Q: What does PET-MAD corrected by r²SCAN, by classical dynamics give for Cu3SbS3 (P2_12_12_1) (element: Cu, temperature: 600, vacancies: 0) (remark: from a line fitted to a curved Arrhenius plot)?
A: The activation energy of copper self-diffusion in the defect-free crystal from molecular dynamics with a DFT-corrected interatomic potential is 0.31 eV.